Simulation summary

[r2SCAN] Fe-Pd compound Fe4Pd5 (space group P6_3/mcm): resistivity × MFP, worst axis = 16.7 ×10⁻¹⁶ Ω m², current spin polarization = 62 %
[r2SCAN+U+rVV10] CsPbCoCl5 (cesium lead cobalt chloride) (space group C2/c): VB1–VB2 splitting in the spin channel of the VBM = 0.20 eV
[r2SCAN] Sc-Au compound Sc5Au (space group C2/m): number of electrons in occupied 3d states per Sc atom = 1.9, EF-referenced center of mass of the occupied Sc 3d partial DOS = -1.00 eV, number of electrons in occupied 5d states per Au atom = 9.5, EF-referenced center of mass of the occupied Au 5d partial DOS = -5.33 eV
[r2SCAN+rVV10] KTlSe (potassium thallium selenide) (space group P2_1/m): electron density-of-states effective mass = 0.81 m_e, electron effective density of states (Nc) at 300 K = 1.8e+19 per cm³, energy distance from the lowest conduction band to the next = 0.83 eV, effective hole mass = 1.1 m_e, m*_DOS,h = 3.2 m_e, effective density of states for holes at T = 300 K = 1.4e+20 per cm³
[r2SCAN] Cr-Rh-Pt compound CrRh4Pt4 (space group I4/mmm): interband ε2 at 0.5 eV = 177, interband ε2 at 0.75 eV = 90, interband ε2 at 1 eV = 65, interband ε2 at 1.25 eV = 48, interband ε2 at 1.5 eV = 39, interband ε2 at 2 eV = 30
[r2SCAN+rVV10] Na2BiInBr6 (sodium bismuth indium bromide) (space group R3): calculated smallest valence-to-conduction band separation at the same k-point = 2.62 eV, calculated band gap with SOC = 1.52 eV
[r2SCAN] Ti-Co-Ir-Pt compound TiCoIrPt (space group Pmmm): Fermi-level DOS including spin-orbit effects = 0.41 per eV per atom, E_coh with spin-orbit coupling = 5.90 eV per atom
[r2SCAN] Pd3Zn4 (space group Immm): reflectance at 450 nm = 55 %, reflectance at 550 nm = 60 %, reflectance at 633 nm = 64 %, reflectance at 650 nm = 65 %
[r2SCAN+rVV10] Ba2Te2S5 (space group P-1): normalized first moment of the occupied S 3p projected density of states about the VBM = -2.55 eV
[r2SCAN] Hf-Ru-Ag compound Hf5Ru4Ag (space group P4/mmm): bare intraband plasma frequency ħω_p = 3.71 eV, lowest of the three principal unscreened plasma energies = 2.54 eV, lowest plasmon energy = 12.75 eV, solar absorptance of an opaque sample = 46 %, light transmittance τv of a 10 nm layer = 25 %, width of the photon-energy range with hyperbolic dispersion = 0.00 eV
[r2SCAN] V6SiC3 (space group P21/m): N_3d(EF) of V in states/(eV·V atom) = 0.82, N_3p(EF) of Si in states/(eV·Si atom) = 0.11, N_2p(EF) of C in states/(eV·C atom) = 0.066
[r2SCAN] La2NiZrS5 (lanthanum nickel zirconium sulfide) (space group Cmc2_1): N_5d(EF) of La in states/(eV·La atom) = 0.016, N_4f(EF) of La in states/(eV·La atom) = 0.010, N_3d(EF) of Ni in states/(eV·Ni atom) = 0.24, N_4d(EF) of Zr in states/(eV·Zr atom) = 0.083, N_3p(EF) of S in states/(eV·S atom) = 0.023
[r2SCAN] PbPdIO6 (space group C2): zz component of the Pb electric-field-gradient tensor in its principal axis system = -10.8 ×10²¹ V/m², ηQ(Pb) = 0.48, zz component of the I electric-field-gradient tensor in its principal axis system = 3.25 ×10²¹ V/m², ηQ(I) = 0.29, magnitude of e²qQ/h at the I site = 54.1 MHz, position of the highest-frequency peak in the iodine NQR spectrum = 16.0 MHz
[r2SCAN] zabuyelite (lithium carbonate) (space group C2/c): elastic constant C11 = 141 GPa, elastic constant C12 = 61.0 GPa, elastic constant C13 = 45.2 GPa, elastic constant C22 = 160 GPa, elastic constant C23 = 29.7 GPa, elastic constant C33 = 54.3 GPa
[r2SCAN] La-Sc-Al compound LaScAl4 (space group R-3m): shear modulus = 53.1 GPa, modulus of elasticity in tension = 130 GPa, Poisson's ratio ν = 0.22, mass density = 3.96 g/cc, incompressibility K = 78.0 GPa, Ranganathan–Ostoja-Starzewski anisotropy index = 0.27
[r2SCAN] Au-Zn compound Au5Zn (space group C2/m): plasma energy ħω_p = 7.89 eV, rms band velocity at the Fermi level = 12.0 ×10⁵ m/s, electrical resistivity times electron MFP = 9.80 ×10⁻¹⁶ Ω m², lowest Drude plasma frequency = 7.31 eV, largest principal plasma frequency = 8.32 eV, product of bulk resistivity and mean free path (ρ0λ) along the optimal axis = 9.01 ×10⁻¹⁶ Ω m²